DFT results

short-circuited RuAl/PbTiO₃/RuAl (001) heterostructure with Ru-terminated RuAl and with PbTiO₃ in the tetragonal P4mm phase, 16 cation planes, TiO₂/PbO terminated (bottom/top), CsCl-type RuAl electrodes strained to the film, abrupt monodomain model, P pointing away from the top interface by spin-polarized r²SCAN+rVV10 on geometries relaxed without spin (remark: the same calculation in HSE06 missed its lab check; the electrode is strained by up to 8.0%; carriers spilled into the film in r2SCAN+rVV10, so barriers and fields reflect a pinned band edge, not the interface) => electron SBH at the interface on the tail side of the polarization vector 0.34 eV, Φn (P pointing toward the interface) -0.23 eV, p-type Schottky barrier with polarisation pointing away from the interface 1.67 eV, hole barrier height for polarization directed toward the interface 2.25 eV
nucleophilic cleavage by F⁻ of the Si–N bond in the Si(NH₂)₃-NH₂ cluster model of Si3N4 in aqueous media, no further explicit waters, etchant at 1 mol/L, associative path by ωB97M-V/C-PCM//B3LYP-D4 (remark: this method missed its lab check; the change with temperature is unreliable; with so few waters the barrier may be far off; ωB97M-V's Si-N barriers are far below those from measured etch rates) => log10 of the pseudo-first-order Eyring rate constant per bond in s⁻¹ at 80 °C and 1 mol/L etchant -2.3